DFT results

thortveitite-type yttrium pyrosilicate, (100) in-plane biaxial strain of +1.6% by HSE06@PBE -> calculated bandgap energy 6.52 eV